First-principles data

Within PBEsol + Boltzmann transport with a constant relaxation time, YWC2 (yttrium tungsten carbide) [Pnma, #62] (r2SCAN cell and atomic positions, with c > a > b) (remark: the same calculation in r2SCAN missed its lab check on Hall coefficients for a constant mean free path; the mean Hall coefficient's sign depends on the scattering that is assumed; so anisotropic that a polycrystal's value can lie far from the mean) is found to have an ordinary weak-field Hall coefficient at 295 K (negative if electron-like) (field along a) of 2.97 ×10⁻¹⁰ m³/C, an ordinary weak-field Hall coefficient at 295 K (negative if electron-like) (field along b) of -9.11 ×10⁻¹⁰ m³/C, an ordinary weak-field Hall coefficient at 295 K (negative if electron-like) (field along c) of 7.79 ×10⁻¹⁰ m³/C and an ordinary weak-field Hall coefficient at 295 K (negative if electron-like) (averaged over directions) of 0.551 ×10⁻¹⁰ m³/C.

Within LAK + Boltzmann transport with a constant relaxation time, LiNi2P2 (lithium nickel phosphide) [I4/mmm, #139] (after r2SCAN structural relaxation) (remark: the same calculation in r2SCAN missed its lab check on Hall coefficients for a constant mean free path; a component's sign depends on the scattering that is assumed) is found to have an ordinary weak-field Hall coefficient at 295 K (negative if electron-like) (field along a) of -1.61 ×10⁻¹⁰ m³/C, an ordinary weak-field Hall coefficient at 295 K (negative if electron-like) (field along c) of -0.197 ×10⁻¹⁰ m³/C and an ordinary weak-field Hall coefficient at 295 K (negative if electron-like) (averaged over directions) of -1.14 ×10⁻¹⁰ m³/C.